Sc- and Mo-codoped o-ZrO2 (Pca2₁), Sc at 12.5% and Mo at 6.25% of the cation sublattice, fully relaxed, one Zr26Sc4Mo2O64 special quasirandom structure (SQS), single-domain, x_1 along the long axis and x_3 along P, with P referenced to fluorite | r2SCAN meta-GGA (remark: not checked against measurements) | piezoelectric constant d33,f of a clamped film (along c) -6.08 pm/V
wz-ZnO with a cation-site Cd concentration of 8.33%, film orientation (0001), 0% biaxial strain, single quasi-random Zn44Cd4O48 supercell, mono-domain | r2SCAN meta-GGA (remark: the same calculation in r2SCAN+rVV10 missed its lab check) | piezoelectric constant d33,f of a clamped film (along its normal) 6.28 pm/V